monoclinic Ag16BiIn15S16Se16 (10-1) surface (C2, #5) by r2SCAN => surface energy 0.57 J/m²